## SiC (space group F-43m, cubic), Al_C at the ISF on the (111) plane, in the q = -1 charge state
PBEsol on rescaled r2SCAN geometries (VASP) results
remark: not checked against measurements; uncertain by about 0.01 eV from the potential step across the fault
dopant segregation energy at the site closest to the fault plane, taken from the side of the polar fault with the lower dopant energy, negative values meaning segregation is favored: 0.133 eV
dopant segregation energy at the most favorable site near the fault, taken from the side of the polar fault with the lower dopant energy, negative values meaning segregation is favored: 0.018 eV

## CdS (space group P6₃mc, hexagonal), Sc replacing Cd at the I_2 fault, (0001) plane,, in the q = +1 charge state
r2SCAN results
remark: not checked against measurements
dopant segregation energy at the site closest to the fault plane, taken from the side of the polar fault with the lower dopant energy, negative values meaning segregation is favored: 0.066 eV
dopant segregation energy at the most favorable site near the fault, taken from the side of the polar fault with the lower dopant energy, negative values meaning segregation is favored: 0.022 eV

## Cu (space group Fm-3m, cubic), Ca_Cu at the unstable stacking fault along the 1/2[1-10] slip path on (110)
r2SCAN results
remark: not checked against measurements
ΔE_seg (site adjacent to the fault plane, nearest position, negative = segregation favored): -0.615 eV

## Al3Sc (space group Pm-3m), Si on Sc's site at the superlattice intrinsic stacking fault on (111), with a shift of 1/3[-1-12]
RPBE on r2SCAN geometries results
remark: not checked against measurements
ΔE_seg (site adjacent to the fault plane, nearest position, negative = segregation favored): -0.342 eV

## Ru (space group Fm-3m, cubic), interstitial H atom at an intrinsic stacking fault (ISF) on (111)
PBEsol on rescaled r2SCAN geometries (VASP) results
remark: not checked against measurements
minimum segregation energy over the fault sites (E_seg < 0 when bound): 0.148 eV
segregation energy at the lowest-energy site near the fault (negative = bound): 0.017 eV

## Co/Si-terminated CoSi(100) with one Co atom 0.1 Å below the surface replaced by As
BEEF-vdW on rescaled rev-vdW-DF2 geometries results
remark: the same calculation in rev-vdW-DF2 missed its lab check on pure metals; metastable, as the impurity lies lower away from the site
E_seg (vs. equivalent site 4.3 Å deep, negative when this site is preferred): -4.00 eV

## Si (space group Fd-3m, cubic), O_Si at the ISF on the (111) plane, in the q = 0 charge state
PBEsol on rescaled r2SCAN geometries (VASP) results
remark: not checked against measurements
ΔE_seg (site adjacent to the fault plane, nearest position, negative = segregation favored): -0.048 eV

## GaP (space group F-43m), Zr on Ga's site at the intrinsic stacking fault on (111), charge +1
PBEsol on rescaled r2SCAN geometries (VASP) results
remark: not checked against measurements; uncertain by about 0.005 eV from the potential step across the fault
dopant segregation energy at the site closest to the fault plane, taken from the side of the polar fault with the lower dopant energy, negative values meaning segregation is favored: -0.148 eV